MACE-MPA-0 (machine-learned potential) predicts that a (100)-oriented orthorhombic AlIn3N5Sc surface [Imm2] (6.9 Å film) has a surface energy σ of 1.33 J m⁻². PBEsol+U predicts that NiBiF5 [C2/c] (remark: not the ground state) has a maximum atom-resolved spin moment of 1.789 μB. DFT-LDA predicts that neutral H in an interstitial position (H(i)) in hexagonal Ir6TaW [P-6m2] (24-atom cell) has a density of states within about 0.4 eV of the Fermi energy of 0.462 states/eV per atom. r2SCAN+D3(BJ) predicts that a (100)-oriented tetragonal Au3Pd4Sn surface [I4/mmm] (4.2 Å film) has a computed energy gap of 0.00 eV. DFT (PBEsol) gives the (100) surface of Ni2GaGe2 [Pmmn] (4.0 Å film) a density of states within about 0.2 eV of the Fermi energy of 0.577 states/eV per atom. HSE06 hybrid DFT gives orthorhombic AsGa6In2P3Sb4 [Fmm2] an alloy formation enthalpy from the P-4m2 parent compounds InGa3P2Sb2 and InGa3As2Sb2 of 0.439 meV atom⁻¹. r2SCAN meta-GGA gives a Ru dopant on a Co site (RuCo) in tetragonal CoFeMn6 [P4/mmm] (1 in 4) (remark: doubtful) a density of states within about 0.4 eV of the Fermi energy of 1.168 states/eV per atom, a DOS spin polarization near EF of 5.59 %, a net μ_spin per cell of 85.1 μB and a maximum atom-resolved spin moment of 2.891 μB. r2SCAN meta-GGA gives neutral antisite Cr on the P sublattice (CrP) (6-fold site) in hexagonal Cr6MgP4 [P-6m2] (33-atom cell, from the pure elements) (remark: doubtful: it includes the strain energy of another functional's geometry) a formation energy E_f of 3.64 eV. DFT (PBEsol) gives BaZnAlSi2 [I-4m2] a bulk modulus of 67 GPa. r2SCAN meta-GGA predicts that an Ag dopant on a Cu site (AgCu) (10-fold site) in tetragonal Cu4HfY [P4/mmm] (12.5% Ag) has a lattice parameter a of 3.390 Å, a cell parameter along the c axis of 8.660 Å, a ⟨d⟩ from the doped site to its 10 NNs of 2.799 Å and an atomic volume change ΔΩ/Ω0 of 3.148 %. r2SCAN meta-GGA predicts that Cr substituting for B in wurtzite BP [P63mc] (1 in 36) has a lattice parameter a of 3.213 Å, a cell parameter along the c axis of 5.316 Å, a ⟨d⟩ from the doped site to its 4 NNs of 2.206 Å and an atomic volume change ΔΩ/Ω0 of 1.744 %. DFT (PBEsol) gives Sr2AgZn [P4/mmm] an elastic stiffness c13 of 21.06 GPa, an elastic stiffness c33 of 50.05 GPa, an elastic stiffness c44 of 20.30 GPa, a Poisson's ratio (Hill) of 0.252, a longitudinal wave speed cL in a polycrystal of 3.294 km s⁻¹ and a transverse wave speed cT in a polycrystalline solid of 1.897 km s⁻¹.